Task: estimate the r²SCAN result for titanium at the Σ11 (332)[1-10] symmetric tilt boundary of body-centered cubic Mo (solute on the Mo site 2.5 Å away from the interface plane, boundary area of 0.93 nm² per solute atom) (remark: this method missed its lab check).
Answer: E_seg relative to a substitutional site in bulk Mo (negative if bound) 0.18 eV